Computed values

With TASK on r2SCAN geometries, we obtain for rhombohedral (R3m) InGaZnO4 in which 4% of the In is replaced by W ([W] = 4.9×10²⁰ cm⁻³) (Ga and Zn on distinct layers, neutral supercell dopants, host r2SCAN lattice constants, 3m site symmetry, SOC neglected) (remark: not checked against measurements; dopant states pin the Fermi level, so the carrier count is an estimate) a mean energy of the minority-spin W d level in the conduction band above the valence band edge of 6.04 eV, a lower band edge of the minority-spin W d states inside the conduction band, above E_V of 5.76 eV, an E_top of the minority-spin W d conduction-band level − E_VBM of 6.56 eV, a filling fraction of the minority-spin W d level resonant with the conduction band of 0.0 % and a W site projection of the spin-minority W d-derived conduction-band state of 34 %.